First-principles data

free pair of neutral zinc and xenon atoms, lowest-lying state found, measured from the free-atom dissociation limit | scalar-relativistic CCSD(T) (remark: not checked against measurements) | interatomic potential at 2.8 Å 0.608 eV | interatomic potential at 3 Å 0.354 eV | interatomic potential at 3.25 Å 0.169 eV | interatomic potential at 3.5 Å 0.071 eV | interatomic potential at 3.75 Å 0.021 eV
free pair of neutral silver and mercury atoms, lowest-lying state found, measured from the free-atom dissociation limit | scalar-relativistic ωB97M-V (remark: not checked against measurements) | interatomic potential at 0.9 Å 486.9 eV | interatomic potential at 1 Å 311.4 eV | interatomic potential at 1.1 Å 202.8 eV | interatomic potential at 1.2 Å 133.4 eV | interatomic potential at 1.3 Å 88.77 eV | interatomic potential at 1.4 Å 59.06 eV
an isolated pair of neutral Co and Xe atoms, lowest electronic state found, relative to the separate atoms | scalar-relativistic LDA (remark: not checked against measurements) | interatomic potential at 2.2 Å -0.097 eV | interatomic potential at 2.4 Å -0.172 eV | interatomic potential at 2.6 Å -0.298 eV | interatomic potential at 2.8 Å -0.298 eV
free pair of neutral boron and argon atoms, lowest-lying state found, measured from the free-atom dissociation limit | scalar-relativistic CCSD(T) (remark: not checked against measurements) | interatomic potential at 2.2 Å 0.586 eV | interatomic potential at 2.4 Å 0.318 eV | interatomic potential at 2.6 Å 0.158 eV | interatomic potential at 2.8 Å 0.069 eV | interatomic potential at 3 Å 0.022 eV
an isolated pair of neutral Mg and Ge atoms, lowest electronic state found, relative to the separate atoms | scalar-relativistic CCSD(T) (remark: not checked against measurements) | interatomic potential at 0.5 Å 768.2 eV | interatomic potential at 0.6 Å 454.1 eV | interatomic potential at 0.7 Å 270.6 eV | interatomic potential at 0.8 Å 160.7 eV | interatomic potential at 0.9 Å 98.57 eV | interatomic potential at 1 Å 63.14 eV
free pair of neutral neon and magnesium atoms, lowest-lying state found, measured from the free-atom dissociation limit | scalar-relativistic LDA (remark: not checked against measurements) | interatomic potential at 2.4 Å 0.160 eV | interatomic potential at 2.6 Å 0.073 eV | interatomic potential at 2.8 Å 0.021 eV | interatomic potential at 3 Å -0.007 eV | interatomic potential at 3.25 Å -0.022 eV
free pair of neutral rhodium and tungsten atoms, lowest-lying state found, measured from the free-atom dissociation limit | scalar-relativistic MP2 (remark: not checked against measurements; less sure, as one determinant describes the pair poorly) | interatomic potential at 1 Å 223.4 eV
an isolated pair of neutral C and Ag atoms, lowest electronic state found, relative to the separate atoms | scalar-relativistic MP2 (remark: not checked against measurements) | interatomic potential at 1 Å 37.01 eV | interatomic potential at 1.1 Å 21.99 eV | interatomic potential at 1.2 Å 12.70 eV | interatomic potential at 1.3 Å 6.835 eV | interatomic potential at 1.4 Å 3.187 eV | interatomic potential at 1.5 Å 0.986 eV
free pair of neutral krypton and cadmium atoms, lowest-lying state found, measured from the free-atom dissociation limit | scalar-relativistic CCSD(T) (remark: not checked against measurements) | interatomic potential at 1.6 Å 19.89 eV | interatomic potential at 1.8 Å 10.05 eV | interatomic potential at 2 Å 5.283 eV | interatomic potential at 2.2 Å 2.887 eV | interatomic potential at 2.4 Å 1.624 eV | interatomic potential at 2.6 Å 0.925 eV
free pair of neutral sulfur and gallium atoms, lowest-lying state found, measured from the free-atom dissociation limit | scalar-relativistic Hartree-Fock (remark: not checked against measurements) | interatomic potential at 0.2 Å 9376.2 eV | interatomic potential at 0.25 Å 5845.1 eV | interatomic potential at 0.3 Å 3780.5 eV | interatomic potential at 0.35 Å 2543.2 eV | interatomic potential at 0.4 Å 1785.0 eV | interatomic potential at 0.45 Å 1302.6 eV
free pair of neutral bromine and technetium atoms, lowest-lying state found, measured from the free-atom dissociation limit | scalar-relativistic Hartree-Fock (remark: not checked against measurements) | interatomic potential at 0.7 Å 721.7 eV | interatomic potential at 0.8 Å 451.6 eV | interatomic potential at 0.9 Å 289.6 eV | interatomic potential at 1 Å 187.4 eV | interatomic potential at 1.1 Å 121.6 eV | interatomic potential at 1.2 Å 79.55 eV
an isolated pair of neutral Mg and K atoms, lowest electronic state found, relative to the separate atoms | scalar-relativistic ωB97M-V (remark: not checked against measurements) | interatomic potential at 2.6 Å 1.073 eV | interatomic potential at 2.8 Å 0.628 eV | interatomic potential at 3 Å 0.338 eV | interatomic potential at 3.25 Å 0.126 eV | interatomic potential at 3.5 Å 0.017 eV
free pair of neutral scandium and arsenic atoms, lowest-lying state found, measured from the free-atom dissociation limit | scalar-relativistic CCSD(T) (remark: not checked against measurements) | interatomic potential at 2.2 Å -1.981 eV
free pair of neutral yttrium and lead atoms, lowest-lying state found, measured from the free-atom dissociation limit | scalar-relativistic r2SCAN (remark: not checked against measurements) | interatomic potential at 0.35 Å 10783.1 eV | interatomic potential at 0.4 Å 7436.6 eV | interatomic potential at 0.45 Å 5213.4 eV | interatomic potential at 0.5 Å 3728.5 eV | interatomic potential at 0.6 Å 2053.2 eV | interatomic potential at 0.7 Å 1210.6 eV
free pair of neutral copper and lutetium atoms, lowest-lying state found, measured from the free-atom dissociation limit | scalar-relativistic Hartree-Fock (remark: not checked against measurements) | interatomic potential at 0.8 Å 397.1 eV | interatomic potential at 0.9 Å 231.9 eV | interatomic potential at 1 Å 140.6 eV | interatomic potential at 1.1 Å 87.12 eV | interatomic potential at 1.2 Å 54.67 eV | interatomic potential at 1.3 Å 34.73 eV
an isolated pair of neutral Kr and Ta atoms, lowest electronic state found, relative to the separate atoms | scalar-relativistic MP2 (remark: not checked against measurements) | interatomic potential at 0.6 Å 1623.8 eV | interatomic potential at 0.7 Å 910.0 eV | interatomic potential at 0.8 Å 545.3 eV | interatomic potential at 0.9 Å 340.2 eV | interatomic potential at 1 Å 217.4 eV
free pair of neutral manganese and osmium atoms, lowest-lying state found, measured from the free-atom dissociation limit | scalar-relativistic ωB97M-V (remark: not checked against measurements) | interatomic potential at 0.3 Å 10438.0 eV | interatomic potential at 0.35 Å 6929.2 eV | interatomic potential at 0.4 Å 4695.8 eV | interatomic potential at 0.45 Å 3275.8 eV | interatomic potential at 0.5 Å 2351.0 eV | interatomic potential at 0.6 Å 1274.2 eV
an isolated pair of neutral Ar and Se atoms, lowest electronic state found, relative to the separate atoms | scalar-relativistic LDA (remark: not checked against measurements) | interatomic potential at 0.5 Å 1176.8 eV | interatomic potential at 0.6 Å 650.2 eV | interatomic potential at 0.7 Å 393.8 eV | interatomic potential at 0.8 Å 254.9 eV | interatomic potential at 0.9 Å 168.9 eV | interatomic potential at 1 Å 112.0 eV
free pair of neutral scandium and copper atoms, lowest-lying state found, measured from the free-atom dissociation limit | scalar-relativistic MP2 (remark: not checked against measurements) | interatomic potential at 0.6 Å 568.5 eV | interatomic potential at 0.7 Å 315.4 eV | interatomic potential at 0.8 Å 187.0 eV | interatomic potential at 0.9 Å 115.5 eV | interatomic potential at 1.6 Å 4.170 eV | interatomic potential at 1.8 Å 1.158 eV
free pair of neutral zinc and molybdenum atoms, lowest-lying state found, measured from the free-atom dissociation limit | scalar-relativistic PBE0 (remark: not checked against measurements) | interatomic potential at 1.3 Å 37.28 eV | interatomic potential at 1.4 Å 25.06 eV | interatomic potential at 1.5 Å 17.15 eV | interatomic potential at 1.6 Å 11.63 eV | interatomic potential at 1.8 Å 5.444 eV | interatomic potential at 2 Å 2.213 eV
free pair of neutral lithium and carbon atoms, lowest-lying state found, measured from the free-atom dissociation limit | scalar-relativistic ωB97M-V (remark: not checked against measurements) | interatomic potential at 0.25 Å 341.9 eV | interatomic potential at 0.3 Å 230.7 eV | interatomic potential at 0.35 Å 159.8 eV | interatomic potential at 0.4 Å 113.2 eV | interatomic potential at 0.45 Å 82.13 eV | interatomic potential at 0.5 Å 60.95 eV
an isolated pair of neutral In and Hf atoms, lowest electronic state found, relative to the separate atoms | scalar-relativistic CCSD(T) (remark: not checked against measurements) | interatomic potential at 0.45 Å 5429.6 eV | interatomic potential at 1 Å 262.7 eV
free pair of neutral molybdenum and xenon atoms, lowest-lying state found, measured from the free-atom dissociation limit | scalar-relativistic LDA (remark: not checked against measurements) | interatomic potential at 2.4 Å 1.037 eV | interatomic potential at 2.6 Å 0.329 eV | interatomic potential at 2.8 Å 0.024 eV | interatomic potential at 3 Å -0.098 eV | interatomic potential at 3.25 Å -0.140 eV | interatomic potential at 3.5 Å -0.135 eV
free pair of neutral magnesium and strontium atoms, lowest-lying state found, measured from the free-atom dissociation limit | scalar-relativistic CCSD(T) (remark: not checked against measurements) | interatomic potential at 3.5 Å 0.111 eV | interatomic potential at 3.75 Å 0.020 eV